DFT results

- clean (110) face of TiO₂ in the rutile structure, surface Ti atom (bonded to 5 O, and to C of the adsorbate; 0.9 Å below the adsorbate-free surface's top heavy atom) beside the adsorbed product of the step AlMe3 → AlMe2* + Me*, coverage = 0.87/nm2: r²SCAN ΔSCF on r²SCAN+rVV10 geometries (remark: its lab check passed, but had no case like this; the product may have lower forms; less sure, as electrons probably drifted into a level that the hole pulls down; less sure for a transition metal in a compound) titanium 2p3/2 core-electron binding energy shift (ΔCEBE) from the same level in the substrate -0.38 eV, final-state relaxation term in BE(Ti 2p3/2) − BE(substrate Ti 2p3/2) 0.19 eV
- bare TiN(111), ending in Ti, surface Ti atom (bonded to 3 N, and to O and Ru of the adsorbate; 0.2 Å above the adsorbate-free surface's top heavy atom) beside reacted RuO4 (split into Ru (on Ti) and 4 × O (on Ti)), coverage = 1.08/nm2: RPBE ΔSCF on r²SCAN+rVV10 geometries (remark: its lab check passed, but had no case like this; other products may be lower) titanium 2p3/2 core-electron binding energy shift (ΔCEBE) from the same level in the substrate -0.12 eV
- bare C54-TiSi2(001), surface Ti atom (bonded to H and 8 Si; 0.1 Å below the adsorbate-free surface's top heavy atom) beside reacted AlHMe2 (split into C2H6Al (on Si and Ti) and H (on Si and Ti)), coverage 0.64 per nm²: RPBE ΔSCF on r²SCAN+rVV10 geometries (remark: its lab check passed, but had no case like this; the thin slab distorts; the surface is metastable, as it has a lower form; other products may be lower) titanium 2p3/2 core-electron binding energy shift (ΔCEBE) from the same level in the substrate 0.32 eV